The reaction Mo(CO)6 → MoC6O6(NH2)* (in which the surface's Si-N bond parts, with what it took from the surface in brackets) at a full inhibitor layer of acetylacetone (enol) (bound by Hacac + NH2* → C5H7O2* + NH3; 3.4 per nm²) on amorphous Si3N4 with 4.3 NH2 and 4.3 NH per nm² (1.16 nm² cell, gas at 10 Pa) was studied in transition-state theory on r²SCAN+rVV10 (remark: not checked against measurements; from a constrained structure, not a true saddle; its edge-sharing tetrahedra may be unusually reactive; one patch of a glass that a learned potential made; the final products' energy is unknown; the slab has a lower form; with estimated vibrations), where its lg(r_net / s⁻¹) per site, competing pathways excluded, T = 150 °C equals -47.3, its lg(r_net / s⁻¹) per site, competing pathways excluded, T = 250 °C equals -38.3 and its lg(r_net / s⁻¹) per site, competing pathways excluded, T = 350 °C equals -32.2. Within PBEsol, polar Pca2₁ ZrO2 containing Tm on 18.8% of cation sites together with compensating O-site vacancies on 4.69% of O sites (cell and ions relaxed to zero stress, single Zr26Tm6O61 SQS cell) (remark: the polar phase is strongly distorted) is found to have a mean strain-clamped static permittivity, electronic plus ionic of 30.0, a long-axis (a) static dielectric constant, strain-clamped of 25.1, a low-frequency dielectric constant along [010], clamped cell of 27.5 and a static dielectric constant along the polar c axis at fixed strain of 37.4. Within ωB97M-V//ωB97X-D3(BJ), the gas-phase dissociation ZnEt(iPr)⁺ → Zn(iPr)⁺ + C2H5 (remark: not checked against measurements) is found to have a 0 K dissociation energy of 1.64 eV. Within a collision-limit estimate on ωB97M(2)//PBE0-D3(BJ), the gas-phase reaction ScEt3 → ScEt2 + Et (remark: not checked against measurements) is found to have a maximum possible log10 k∞ at 200 °C, k∞ in s⁻¹ of -11.9, a maximum possible log10 k∞ at 300 °C, k∞ in s⁻¹ of -6.5 and a maximum possible log10 k∞ at 400 °C, k∞ in s⁻¹ of -2.6. Within rev-vdW-DF2, the reaction Ir(acac)(CO)* → Ir(acac)* + CO* on Ir(111) (acac: acetylacetonate) (remark: this method puts whole depositions too far uphill) is found to have a ΔE_rxn (species adsorbed separately) of -0.04 eV. polar Pca2₁ HfO2 with cation-site Al and anion-site F fractions of 6.25% and 3.12% respectively (stress-free, single Hf30Al2O62F2 special quasirandom structure, lowest-barrier path found without constraints for polarization reversal in 32 formula units) was studied in PBEsol (remark: not checked against measurements), where its ferroelectric switching barrier equals 60.4 meV per formula unit. The reaction RuCpEt(CO)2 → Ru(C5H5)Et(CO)* + CO* (RuCpEt(CO)2 = dicarbonyl(cyclopentadienyl)(ethyl)ruthenium) at a full inhibitor layer of bis(dimethylamino)dimethylsilane (bound by SiMe2(NMe2)2 → SiC6H17N2* + ½ H2; 1.9 per nm²) on bare Ru(0001) (1.57 nm² cell, gas at 10 Pa) was studied in transition-state theory on rev-vdW-DF2//r²SCAN+rVV10 (remark: not checked against measurements; an unconfirmed saddle; the inhibitors move aside, over an unknown barrier; the product can fall back, so it assumes a further step that takes 1 s; with estimated vibrations), where its lg(r_net / s⁻¹) per site, competing pathways excluded, T = 150 °C equals -14.5, its lg(r_net / s⁻¹) per site, competing pathways excluded, T = 250 °C equals -12.3 and its lg(r_net / s⁻¹) per site, competing pathways excluded, T = 350 °C equals -11.4. Tetrakis(dimethylamido)zirconium adsorbed on bare (110) face of molybdenum (surface cell area 1.12 nm²) was studied in transition-state theory on optB88-vdW//r²SCAN+rVV10 (remark: not checked against measurements; crowded by its periodic images), where its Arrhenius activation energy Ea,des for desorption of the intact molecule, T = 250 °C equals 3.40 eV, its log10 of the rate coefficient for molecular desorption in s⁻¹ at 150 °C equals -17.0, its log10 of the rate coefficient for molecular desorption in s⁻¹ at 250 °C equals -9.3, its log10 of the rate coefficient for molecular desorption in s⁻¹ at 350 °C equals -4.0 and its log10 of the rate coefficient for molecular desorption in s⁻¹ at 450 °C equals -0.3.